Simulation summary

MS0 gives a (001) slab of YRuSn2 (Cmcm, No. 63) (14.7 Å thick layer) a calculated band gap of 0.00 eV.
r2SCAN0 gives Ba2InGaO5 (Cm) a calculated band gap of 4.63 eV.
DFT (PBEsol) gives a (111)-oriented slab of EuPd3 (~7 Å thick, outermost Eu replaced by Y) a calculated band gap of 0.00 eV.
HSE06 hybrid DFT gives Ca3Ni4In4 (I-43m, No. 217) a calculated band gap of 0.00 eV.
HSE12 predicts that WMo2SSe5 (Cm, No. 8) has a calculated band gap of 1.63 eV.
HSE12s predicts that RhCoZnAl (F-43m, No. 216) has a calculated band gap of 0.00 eV.
HSE06 hybrid DFT predicts that a (001) slab of Hf2VC3 (I4/mmm, No. 139) (13.3 Å thick layer) has a calculated band gap of 0.00 eV.
HSE06+D3(BJ) gives Hf3Zr2S5Se5 (Cm, No. 8) a calculated band gap of 1.31 eV.
MS2 predicts that HfP2O6ClF (P3m1, No. 156) has a calculated band gap of 5.27 eV.
DFT-LDA gives a (11-20) slab of BaAuGe (P-6m2, No. 187) (8.9 Å thick layer) a calculated band gap of 0.00 eV.
HSE12s predicts that PdGeSe4 (P2/m, No. 10) has a calculated band gap of 0.00 eV.
HSE06 hybrid DFT gives ScHfIr2 (I4/mmm, No. 139) a calculated band gap of 0.00 eV.
HSE06 hybrid DFT gives the (110) surface of CaPb (P4/mmm) (20.1 Å film) a calculated band gap of 0.00 eV.
HSE06 hybrid DFT predicts that K2SeSO8 (P1) (remark: doubtful: it relaxed to a cell whose proportions differ from the given one's by over 8%) has a calculated band gap of 5.95 eV.
DFT (PBEsol) gives a (100) slab of MnFeAl (P4/nmm, No. 129) (7.0 Å thick layer) a calculated band gap of 0.00 eV.
HSE06 hybrid DFT predicts that YTe2 (P4/nmm, No. 129) has a calculated band gap of 0.00 eV.